{"formula": "clean m-HfO₂(001)", "case": "Cl atom (bonded to Ti, and to 2 Hf of the surface) of intact adsorbed TiCl4, coverage 0.95 per nm²", "xc": "HSE06 ΔSCF on r2SCAN+rVV10 geometries", "remark": "not checked against measurements; the surface is metastable, as it has a lower form; at best metastable, as a reacted form is lower", "Cl 2p3/2 BE shift (reference: Cl attached to Ti in TiCl₄ vapor) [eV]": -1.09}